r2SCAN+rVV10 predicts that CsDy$_{2}$Ag$_{3}$Te$_{5}$ (space group Cmcm) has a density of 6.97 g/cm³ and an energy above competing phases of -16 meV/atom.
r2SCAN+rVV10 predicts that SrPt$_{4}$Bi$_{12}$ (space group Im-3) has a density of 11.45 g/cm³, a cohesive energy of 3.63 eV/atom and a states at Fermi level of 0.51 per eV per atom.
r2SCAN meta-GGA gives In3Ga5O12 (space group Ia-3d) a density of 6.62 g/cm³, an energy above competing phases of 44 meV/atom and a cohesive energy of 4.73 eV/atom.
DFT (PBEsol) gives Zr$_{7}$Ta$_{8}$CrC$_{16}$ (space group P-1) a density of 10.47 g/cm³, an energy above competing phases of 47 meV/atom and a states at Fermi level of 0.28 per eV per atom.
r2SCAN meta-GGA gives InHf$_{3}$N$_{2}$ (space group P6$_{3}$/mmc) a density of 12.53 g/cm³, an energy above competing phases of 27 meV/atom, a cohesive energy of 6.55 eV/atom and a states at Fermi level of 0.39 per eV per atom.
r2SCAN meta-GGA predicts that Th$_{4}$SbTe$_{3}$ (space group P4/mmm) has a density of 10.31 g/cm³, an energy above competing phases of 24 meV/atom, a cohesive energy of 5.32 eV/atom and a states at Fermi level of 0.53 per eV per atom.
r2SCAN meta-GGA predicts that Sc4RhIn3 (space group Im-3m) has a density of 6.28 g/cm³, an energy above competing phases of 97 meV/atom, a cohesive energy of 4.19 eV/atom and a states at Fermi level of 0.24 per eV per atom.
r2SCAN+rVV10 predicts that YSb$_{3}$Se$_{6}$ (space group P2$_{1}$/m) has a density of 5.56 g/cm³, an energy above competing phases of 12 meV/atom and a cohesive energy of 3.65 eV/atom.
r2SCAN meta-GGA predicts that BaMg6Si2 (space group C2/m) has a density of 2.53 g/cm³, an energy above competing phases of 97 meV/atom, a cohesive energy of 2.54 eV/atom and a states at Fermi level of 0.25 per eV per atom.
r2SCAN+rVV10 gives AgBi5Nb4O18 (space group Cm) a density of 8.07 g/cm³, an energy above competing phases of 2 meV/atom and a cohesive energy of 5.51 eV/atom.
r2SCAN meta-GGA predicts that scheelite-type lutetium vanadate (space group I4$_{1}$/a) has a density of 7.09 g/cm³, an energy above competing phases of 21 meV/atom and a cohesive energy of 6.62 eV/atom. In the lab, LuVO4 (zircon type, I41/amd) shows a density of 6.23 g/cm³.
r2SCAN meta-GGA predicts that Fe$_{4}$Pd$_{5}$ (space group I4/mmm) has a density of 9.99 g/cm³, an energy above competing phases of 41 meV/atom, a cohesive energy of 4.44 eV/atom and a states at Fermi level of 0.86 per eV per atom.
r2SCAN+rVV10 gives Cd$_{2}$Si$_{2}$AsP$_{3}$ (space group C2) a density of 4.30 g/cm³, an energy above competing phases of 3 meV/atom and a cohesive energy of 3.50 eV/atom.
r2SCAN+rVV10 predicts that barium chromate(VI) (BaCrO$_{4}$) (space group Pnma) has a density of 4.65 g/cm³, an energy above competing phases of -181 meV/atom and a cohesive energy of 5.50 eV/atom. In experiments on it, the density is 4.49 g/cm³ (orthorhombic).
r2SCAN meta-GGA gives CsNaTe (space group P4/nmm) a density of 3.86 g/cm³, an energy above competing phases of -51 meV/atom and a cohesive energy of 2.58 eV/atom.
r2SCAN+U gives Sr$_{16}$Cu$_{7}$MnO$_{28}$ (space group P1) a density of 5.39 g/cm³ and an energy above competing phases of 17 meV/atom.
r2SCAN meta-GGA predicts that Mn$_{3}$Ni$_{12}$Sb (space group P4/mmm) has a density of 8.91 g/cm³, an energy above competing phases of 12 meV/atom, a cohesive energy of 4.43 eV/atom and a states at Fermi level of 0.51 per eV per atom.
vdW-DF3-opt2 gives NbS3-I (space group P-1) a density of 4.15 g/cm³ and an energy above competing phases of 37 meV/atom. In experiments on it, the density is 4.143 g/cm³ (distorted ZrSe3 type).
r2SCAN+D4 predicts that ZnAl$_{2}$ (space group P-3m1) has a density of 4.31 g/cm³, an energy above competing phases of 25 meV/atom and a states at Fermi level of 0.33 per eV per atom.
r2SCAN meta-GGA gives ordered InSb$_{0.5}$As$_{0.5}$ (space group P-4m2) a density of 5.57 g/cm³, an energy above competing phases of 21 meV/atom and a cohesive energy of 2.85 eV/atom.
r2SCAN meta-GGA gives Y6Co2Hg (space group Immm) a density of 6.22 g/cm³, an energy above competing phases of 21 meV/atom, a cohesive energy of 4.04 eV/atom and a states at Fermi level of 0.85 per eV per atom.
r2SCAN meta-GGA predicts that AgPt2Se3 (space group P-3m1) has a density of 9.75 g/cm³, an energy above competing phases of -19 meV/atom and a cohesive energy of 4.02 eV/atom.
DFT (PBEsol) predicts that Pt$_{5}$Ge$_{2}$ (space group C2/c) has a density of 16.77 g/cm³, an energy above competing phases of 22 meV/atom and a states at Fermi level of 0.57 per eV per atom.
r2SCAN meta-GGA gives NaEuOsH$_{6}$ (space group F-43m) a density of 6.53 g/cm³, an energy above competing phases of 44 meV/atom, a cohesive energy of 3.26 eV/atom and a states at Fermi level of 0.53 per eV per atom.